Calculated properties

Within LDA, V2W2BC3 (#8) (remark: doubtful: it includes the strain energy of another functional's geometry) is found to have a mixing energy relative to VWB2 and VWC2 in the Amm2 structure of 332.9 meV/atom.